DFT results

| Crystal | Symmetry | System | Method | Result |
|---|---|---|---|---|
| ordered In0.5Ga0.5AlO3 | Cm | -3% uniaxial strain along [100], other dimensions held | MACE-MPA-0 (machine-learned potential) | elastic strain energy 6.906 meV atom⁻¹; uniaxial stress (tension positive) -6.678 GPa |
| SrNi3As | P4/nmm | - | GGA-PBE | formation energy -0.32 eV atom⁻¹ |
| Pb3Ge5 | Pm | on the lattice of Sn3Ge5 | GGA-PBEsol | ⟨d_NN⟩ 2.691 Å; average Pb-site bond length (4 nearest neighbors) 3.057 Å |
| YLuAl2O6 | I-42m | - | PBE0@PBE | computed band gap E_g 6.39 eV |